r2SCAN gives Hf-site Sc in HfRh3B (space group Pm-3m, #221) (1 in 7) a substitution energy of -0.26 eV.
r2SCAN+D3(BJ) gives a neutral W-on-Mo antisite (site 2 of 2) in WTiMo2S8 (space group P3m1, #156) (36-atom cell) a mean outward shift of the defect site's first shell of neighbours of -0.004 Å and a largest shift of a host atom of 0.006 Å.